Computed values

At the PBE+D3(BJ) level, monoclinic Sn2S3Se (Cm) (ordered Cm structure with 42% unlike-atom pairs) shows an energy relative to the Cm order with 38% unlike pairs of -0.519 meV/atom.